First-principles data

compound & case & theory & remark & result \\
\hline
adsorbate-free Al(111) & N atom (bonded to 2 C and Zr) of intact adsorbed ZrCp(NMe2)3, surface concentration Γ = 0.91 nm⁻² & PBEsol ΔSCF on r2SCAN+rVV10 geometries & its lab check passed, but had no case like this; partly dissociated, with a bond stretched by over 18%; the hole is probably overscreened in this small cell; a charge-transfer final state, so the main line may lie higher & BE(N 1s) relative to the Fermi edge with single-line experimental calibration 398.48 eV \\
β-Si$_3$N$_4$(0001) termination carrying 6.0 NH$_2$ + 6.0 NH per nm² & N atom (in H8NSi3; bonded to 3 Si) of the adsorbed product of the step N-H* + SiH3(NSi2H6) → N-SiH2(NSi2H6)* + H2, surface concentration Γ = 0.67 nm⁻² & HSE06 ΔSCF on r2SCAN+rVV10 geometries & its lab check passed, but had no case like this; the product may have lower forms & BE(N 1s) relative to E$_{vac}$ of the surface prior to adsorption (single-line experimental calibration) 402.27 eV; N 1s BE shift from the substrate signal 1.83 eV \\